Computed values

tetragonal CuRu$_2$O$_6$ (P4$_2$/mnm, No. 136) by PBEsol => mean density of states in a window of roughly ±0.4 eV centred on E$_F$ 0.592 states/eV per atom, VRH shear modulus G 78.35 GPa, Young's modulus (Voigt–Reuss–Hill average) 210.7 GPa, C$_{11}$ 254.5 GPa, C$_{12}$ 207.6 GPa, C$_{13}$ 181.9 GPa
monoclinic PdPt$_5$Se$_{12}$ (C2/m, No. 12) by vdW-DF => mean density of states in a window of roughly ±0.4 eV centred on E$_F$ 0.209 states/eV per atom
triclinic SnWS$_2$Te$_2$ (P1, No. 1), Se replacing S (site 1 of 4), substituted fraction x = 1/8 by r²SCAN => mean density of states in a window of roughly ±0.4 eV centred on E$_F$ 0.303 states/eV per atom
orthorhombic Ag$_4$CaP$_2$ (Cmmm, No. 65), Si replacing P, dopant: Si, 8.33% by r2SCAN+D3(BJ) => mean density of states in a window of roughly ±0.4 eV centred on E$_F$ 0.228 states/eV per atom
BaMgAu2Al2 (P-3m1) by r2SCAN+SOC => mean density of states in a window of roughly ±0.4 eV centred on E$_F$ 0.393 states/eV per atom
hexagonal GaHf$_3$C$_2$ (P6$_3$/mmc, No. 194) by PBEsol => mean density of states in a window of roughly ±0.4 eV centred on E$_F$ 0.239 states/eV per atom
tetragonal In$_5$RhSc (P4/mmm, No. 123), neutral Rh-site vacancy, calculated in a cell of 28 atoms by r²SCAN => mean density of states in a window of roughly ±0.4 eV centred on E$_F$ 0.371 states/eV per atom
orthorhombic Cd$_2$Mg$_2$S$_3$Te (Cmmm, No. 65), neutral Te-site vacancy, calculated in a cell of 32 atoms by PBEsol => mean density of states in a window of roughly ±0.4 eV centred on E$_F$ 0.110 states/eV per atom
orthorhombic In$_2$Ag$_3$Au$_8$ (Cmmm, No. 65) by HSE06 => mean density of states in a window of roughly ±0.4 eV centred on E$_F$ 0.272 states/eV per atom
CrAu5 (Cmmm) by r²SCAN => mean density of states in a window of roughly ±0.4 eV centred on E$_F$ 0.332 states/eV per atom, max. atomic spin moment m$_s$ 3.944 μ_B
tetragonal CuAuPt$_4$ (P4/mmm, No. 123), neutral Au antisite on the Pt site (next to 4 Cu and 8 Pt), calculated in a cell of 24 atoms by PBEsol => mean density of states in a window of roughly ±0.4 eV centred on E$_F$ 1.031 states/eV per atom
tetragonal CrMo$_2$TaN$_2$ (P4mm, No. 99), W replacing Ta, substituted fraction x = 1/4 by r²SCAN (remark: doubtful) => mean density of states in a window of roughly ±0.4 eV centred on E$_F$ 0.403 states/eV per atom, spin polarisation near the Fermi level 19.35 %, total spin moment per cell 7.828 μ_B, max. atomic spin moment m$_s$ 2.469 μ_B
TaRhCo4 (F-43m) by AM05 => mean density of states in a window of roughly ±0.4 eV centred on E$_F$ 1.401 states/eV per atom, spin polarisation near the Fermi level -52.75 %, max. atomic spin moment m$_s$ 1.301 μ_B
tetragonal Ir$_2$YLaP$_2$O$_2$ (P4mm, No. 99) by vdW-DF-cx => mean density of states in a window of roughly ±0.4 eV centred on E$_F$ 0.359 states/eV per atom
tetragonal Au$_2$RhY (I-4m2, No. 119) by HSE06 => mean density of states in a window of roughly ±0.4 eV centred on E$_F$ 0.294 states/eV per atom
MnSn2 (I4/mcm), Ru substituting for Mn, 25% Ru by HSE06 => mean density of states in a window of roughly ±0.4 eV centred on E$_F$ 0.413 states/eV per atom, spin polarisation near the Fermi level -8.90 %, total spin moment per cell 11.96 μ_B, max. atomic spin moment m$_s$ 4.358 μ_B
orthorhombic W$_2$NbTiN$_4$ (Amm2, No. 38), neutral W-site vacancy (site 1 of 2), calculated in a cell of 24 atoms by HSE06 => mean density of states in a window of roughly ±0.4 eV centred on E$_F$ 0.164 states/eV per atom
zeta′-SnAu$_5$ by N12 => mean density of states in a window of roughly ±0.4 eV centred on E$_F$ 0.272 states/eV per atom
triclinic Sc$_6$Si$_2$Te$_3$Se (P-1, No. 2), neutral Sc antisite on the Si site, calculated in a cell of 36 atoms by HSE06 => mean density of states in a window of roughly ±0.4 eV centred on E$_F$ 0.376 states/eV per atom
rhombohedral ZnPd$_4$Ti$_2$Mg (R-3m, No. 166), neutral Mg-site vacancy, calculated in a cell of 32 atoms by HSE06 => mean density of states in a window of roughly ±0.4 eV centred on E$_F$ 0.629 states/eV per atom
tetragonal NpSi$_3$ (P4/mmm, No. 123), Ta replacing Np, substituted fraction x = 1/8 by LDA => mean density of states in a window of roughly ±0.4 eV centred on E$_F$ 1.124 states/eV per atom, spin polarisation near the Fermi level 8.86 %, total spin moment per cell 2.603 μ_B, max. atomic spin moment m$_s$ 2.227 μ_B
hexagonal W$_2$Hf$_2$C$_3$Si (P6$_3$/mmc, No. 194) by mBEEF => mean density of states in a window of roughly ±0.4 eV centred on E$_F$ 0.344 states/eV per atom
trigonal Ti$_5$WC$_4$Si$_2$ (P3m1, No. 156), Ga replacing Si (next to 6 Ti), substituted fraction x = 1/8 by r2SCAN+SOC => mean density of states in a window of roughly ±0.4 eV centred on E$_F$ 0.294 states/eV per atom
tetragonal AgPtZr$_4$ (P4/mmm, No. 123) by WC => mean density of states in a window of roughly ±0.4 eV centred on E$_F$ 0.666 states/eV per atom